According to GGA-PBEsol, Ba1 O2 S1 V1 [Pmm2] (uniaxial strain ∥ [010]: +1.5%) has a density of states within about 0.2 eV of the Fermi energy of 0.437 states/eV per atom, a spin polarisation of the electronic states near the Fermi level of 77.67 % and a maximum spin magnetic moment on a single atom of 0.720 Bohr magnetons.
In the lab, As (R-3m) shows a bulk modulus of 63.1 GPa (298 K). According to MACE-MPA-0 (machine-learned potential), simple cubic arsenic has a bulk elastic modulus of 84 GPa.